LAK on r2SCAN geometries predicts that a Zn atom (bonded to 4 O; 3.88 Å from the defect) at an O vacancy (charge +2; the missing O was bonded to 1 In, 1 Ga and 1 Zn; nearest metals Zn at 2.3 Å, In at 2.6 Å, Ga at 2.7 Å, Zn at 3.2 Å and In at 3.4 Å) in amorphous InGaZnO₄ (remark: such values missed their lab check; a learned potential made the glass; the sign means little, as η is near 1) has a ⁶⁷Zn quadrupolar coupling constant C_Q of -21.9 MHz.